Crystal	Space group	System	Theory	Theoretical band gap [eV]
Cr6AgSe8	R-3	-	HSE03+SOC	0.00
SeO2	P1	-	rev-vdW-DF2	3.30
monoclinic Ba2SrCaSe3S	Pm	-	GGA-PBEsol	1.81
orthorhombic MgHg2Zn3Te6	Pmm2	-	DSH+SOC	1.39
orthorhombic Hg2Cd3Se4Te	Imm2	(100)-plane biaxial strain: +1%	HSE	0.58
triclinic SnPbCd2Br4I4	P-1	(100)-plane biaxial strain: +0.75%	B3LYP	3.25
monoclinic C12H14N4O2	P21/c	-	r2SCAN+D3(BJ)	3.33
triclinic ordered Ir2Te1.25S1.75	P1	-	PBE0-1/3	1.68
rhombohedral In3Al4P4As3	R3m	at p = 6 GPa	HSE	1.12
orthorhombic Si13C	Imm2	at p = 5 GPa	HSE	0.30
alpha-Bi2SeO5	Aem2	-	HSE06+D3(BJ)	4.09
orthorhombic Rh3Zn	Imm2	(100)-plane biaxial strain: -1.5%	r²SCAN	0.00